At the GW (G0W0@r2SCAN) level, Hf2Na5F13 (No. 12) shows a calculated VBM–CBM gap of 11.47 eV.
At the DFT (r2SCAN) level, AgLuSi (No. 189) shows a DOS at E_F of 0.13 per eV per atom.
At the r2SCAN+U level, Sr2CoWO6 (strontium cobalt tungstate) (No. 2) shows an occupation n_3d per Co atom of 7.2, a DOS-weighted average of E − E_VBM over occupied Co 3d states of -2.53 eV, an occupation n_5d per W atom of 3.0, a DOS-weighted average of E − E_VBM over occupied W 5d states of -4.98 eV, an occupation n_2p per O atom of 5.1 and a DOS-weighted average of E − E_VBM over occupied O 2p states of -2.99 eV.
At the r2SCAN+rVV10 level, SrYbAsI (R3m) shows a mean atomic volume of 31.7 Å³/atom.
According to r2SCAN+rVV10, C10H11CrNO2 (No. 11) has a bulk modulus K of 13 GPa.
At the DFT (r2SCAN) level, Pd2MnMg (No. 139) shows an occupation n_3d per Mn atom of 5.4, an occupied Mn 3d band center relative to the Fermi level of -3.64 eV, an occupation n_4d per Pd atom of 9.5 and an occupied Pd 4d band center relative to the Fermi level of -3.59 eV.
According to DFT (r2SCAN), Zn3Rh4Hf (No. 166) has a calculated E_g (with SOC) of 0.00 eV.
According to hybrid DFT (HSE06), Sc4SiTe3 (No. 139) has a calculated VBM–CBM gap of 0.00 eV.
According to DFT (r2SCAN), CeHf7O16 (P-1) has a ratio of bulk to shear moduli (K/G) of 2.44, a longitudinal wave speed c_L of 5.79 km s⁻¹, a shear-wave speed c_s of 2.98 km s⁻¹, a Debye-averaged speed of sound of 3.34 km s⁻¹, a Debye temperature T_D of 435 K and a minimum phonon thermal conductivity of 1.3 W/mK.
According to DFT (r2SCAN), Ir3NiCa2As4 (No. 115) has an occupation n_3d per Ni atom of 8.9, an occupied Ni 3d band center relative to the Fermi level of -1.87 eV, an occupation n_5d per Ir atom of 8.0, an occupied Ir 5d band center relative to the Fermi level of -3.25 eV, an occupation n_4s per As atom of 1.6 and an occupied As 4s band center relative to the Fermi level of -12.27 eV.
At the r2SCAN shifted to the HSE06 gap level, La4MnOS6 (P63mc) shows a direct absorption edge (α = 1 μm⁻¹) of 3.30 eV, a calculated onset energy in excess of the band gap E_g of 0.15 eV, a direct absorption edge (α = 10 μm⁻¹) of 4.08 eV, an α_dir(589 nm) of 0.00 per μm and an ideal solar cell efficiency for a 0.5 μm thick absorber with direct absorption only of 2.1 %.
At the r2SCAN+rVV10 level, C11H18Cl2N4OPdS (No. 2) shows a mean Bader basin volume V_Bader of N of 11.1 Å^3, a mean Bader basin volume V_Bader of H of 6.0 Å^3, a mean Bader basin volume V_Bader of Pd of 21.3 Å^3, a mean Bader basin volume V_Bader of C of 10.0 Å^3, a mean Bader basin volume V_Bader of O of 17.3 Å^3 and a mean Bader basin volume V_Bader of S of 17.1 Å^3.